First-principles data

crystal & symmetry & functional & result \\
\hline
Ca3Fe2Zr2SiO12 & I41/acd & r2SCAN+U & stiffness coefficient c11 231 GPa; stiffness coefficient c12 69.9 GPa; stiffness coefficient c13 78.9 GPa; stiffness coefficient c33 232 GPa; stiffness coefficient c44 59.6 GPa; stiffness coefficient c66 52.6 GPa \\
Ta5Nb6Au & Immm & r²SCAN & stiffness coefficient c11 243 GPa; stiffness coefficient c12 155 GPa; stiffness coefficient c13 156 GPa; stiffness coefficient c22 259 GPa; stiffness coefficient c23 159 GPa; stiffness coefficient c33 268 GPa \\
Pd2Se & C2/c & r²SCAN & stiffness coefficient c46 -12.3 GPa \\
Sc2CuGa8 & P4/mmm & r²SCAN & stiffness coefficient c11 145 GPa; stiffness coefficient c12 41.1 GPa; stiffness coefficient c13 63.4 GPa; stiffness coefficient c33 143 GPa; stiffness coefficient c44 33.3 GPa; stiffness coefficient c66 32.3 GPa \\
BiMgVO5 & P21/c & r²SCAN & stiffness coefficient c44 47.1 GPa; stiffness coefficient c55 61.0 GPa; stiffness coefficient c66 33.1 GPa; stiffness coefficient c15 -6.0 GPa; stiffness coefficient c25 -4.9 GPa; stiffness coefficient c35 -12.4 GPa \\
Ti5AlTe2 & I4/mcm & r²SCAN & stiffness coefficient c11 222 GPa; stiffness coefficient c12 102 GPa; stiffness coefficient c13 63.3 GPa; stiffness coefficient c33 209 GPa; stiffness coefficient c44 49.4 GPa; stiffness coefficient c66 71.1 GPa \\
MnRh3Ga4 & P4/mmm & r²SCAN & stiffness coefficient c11 260 GPa; stiffness coefficient c12 98.8 GPa; stiffness coefficient c13 138 GPa; stiffness coefficient c33 196 GPa; stiffness coefficient c44 82.2 GPa; stiffness coefficient c66 77.7 GPa \\
CaIr2Sb2 & P4/nmm & r²SCAN & stiffness coefficient c11 154 GPa; stiffness coefficient c12 99.3 GPa; stiffness coefficient c13 116 GPa; stiffness coefficient c33 198 GPa; stiffness coefficient c44 32.8 GPa; stiffness coefficient c66 34.7 GPa \\